revPBE gives ordered AlP0.8As0.2 (space group I-4, tetragonal) a mean electronic dielectric constant ε_∞ of 8.283 and an orientationally averaged refractive index in the long-wavelength limit of 2.878.